First-principles data

| compound | space group | case | method | remark | result | experimental value |
|---|---|---|---|---|---|---|
| SiC | R-3m | - | PET-OMAD-S (machine-learned potential) | - | bulk elastic modulus 196 GPa | SiC (β (3C), F-43m): bulk modulus = 225 GPa (298 K, from elastic constants) |
| Mg3O2Se | P-3m1 | - | PBE | - | second-order elastic constant C44 62.21 GPa; Poisson's ratio (Voigt–Reuss–Hill average) 0.302; longitudinal wave speed cL in a polycrystal 6.471 km/s; polycrystalline transverse sound velocity 3.445 km/s; Debye temperature from elastic constants 486.7 K | - |
| Sr₂AlBiO₆ | P4/mmm, No. 123 | - | vdW-DF2 | - | cell volume per atom 14.6 Å³/atom | - |
| LiIn | R-3m | - | PBEsol | - | DOS within ~0.2 eV of EF 0.466 states/eV per atom; energy per atom referenced to the Fd-3m structure 114.9 meV/atom | - |
| PbBr₂ | - | freestanding sheet | PBE0@PBE | - | calculated minimum direct energy gap 4.794 eV | - |
| Mo₄Se₄TeS₃ | Cm, No. 8 | uniaxially strained by +2% along [100] | PBE+D3(BJ) | - | d_max from Se to its first coordination shell 2.526 angstrom; mean ε_trans -0.166 % | - |
| NaYAsBr | R3m, No. 160 | (0001) in-plane biaxial strain of +1% | LDA | - | a 4.164 angstrom; c-axis lattice parameter 20.44 angstrom; mass per unit volume 4.328 g/cc; mean nearest-neighbour (NN) spacing 2.851 angstrom; minimum first-shell distance around Y 2.732 angstrom; d_max from Y to its first coordination shell 3.055 angstrom | - |
| Ti₄VCN₄ | R3m, No. 160 | - | GFN1-xTB (tight binding) | - | cell volume per atom 8.9 Å³/atom | - |
| Pb₃GeSe₄ | Pm-3m, No. 221 | lattice fixed to that of Ba₃GeSe₄ | PBE | - | calculated minimum direct energy gap 0.411 eV | - |
| Ti₂CSi | R-3m, No. 166 | 2 GPa | MACE-MPA-0 (machine-learned potential) | - | cell volume per atom 12.9 Å³/atom | - |
| NaNS₂ | Imm2, No. 44 | - | MACE-MPA-0 (machine-learned potential) | doubtful: it relaxed to a cell whose proportions differ from the given one's by over 8% | cell volume per atom 23.0 Å³/atom | - |
| WRh₃ | P6₃/mmc, No. 194 | - | PW91 | - | DOS within ~0.2 eV of EF 0.748 states/eV per atom | - |
| Zn4SnSiO8 | I-4 | - | PBEsol | - | second-order elastic constant C33 147.4 GPa; second-order elastic constant C44 43.03 GPa; Poisson's ratio (Voigt–Reuss–Hill average) 0.377; longitudinal wave speed cL in a polycrystal 5.528 km/s; polycrystalline transverse sound velocity 2.461 km/s; Debye temperature from elastic constants 358.0 K | - |
| Hg₅Se₂Te₃ | R3m, No. 160 | - | PBE+D3(BJ) | - | formation enthalpy -0.10 eV per atom | - |
| CuPt-ordered InGaSb₂ | - | 2 GPa | LDA | without LO-TO splitting | highest phonon wavenumber at q = 0 (without LO–TO splitting) 227 cm^-1 | - |
| GaAlO₃ | R32, No. 155 | - | r2SCAN | - | G_VRH 129.2 GPa; Young's modulus (Voigt–Reuss–Hill average) 329.9 GPa; second-order elastic constant C11 451.7 GPa; second-order elastic constant C12 179.4 GPa; second-order elastic constant C13 131.1 GPa | - |
| Ge₂Si | I4/mmm, No. 139 | - | PET-OMAD-S (machine-learned potential) | - | cell volume per atom 17.1 Å³/atom | - |
| GaAlNAs | Pmm2, No. 25 | uniaxially strained by +0.75% along [100] | PBE | - | elastic strain energy 0.309 meV/atom; uniaxial stress (tension positive) 0.768 GPa | - |
| orthorhombic MgGeN₂ | Pna2₁, No. 33 | - | r2SCAN+rVV10 | - | directional harmonic mean hole mass ⟨1/mh*⟩⁻¹ 0.602 m0 | - |
| Cu₂InAlO₄ | P-3m1, No. 164 | - | AM05 | - | cell volume per atom 11.8 Å³/atom | - |
| CaAuAs | P6₃/mmc, No. 194 | (10-10) in-plane biaxial strain of +2% | vdW-DF-cx | - | lowest zone-centre optic mode frequency (negative when imaginary) -37.01 cm^-1 | - |
| SrCa2F6 | P-3m1 | -2.4% biaxial strain in the (0001) plane | r2SCAN | - | calculated energy band gap 7.96 eV | - |
| ilmenite-type LiNbO₃ | - | - | WC | doubtful: it includes the strain energy of another functional's geometry | energy per atom referenced to the C2/m structure -22.90 meV/atom | - |
| NiCuAl | Fmmm | - | PBEsol | - | DOS within ~0.2 eV of EF 0.445 states/eV per atom | - |